First-principles data

Formula & Symmetry & Functional & Density of electronic states at ε$_{F}$ [per eV per atom] \\
\hline
Ga4 Rh1 Sc1 & Cmcm, no. 63 & r2SCAN & 0.29 \\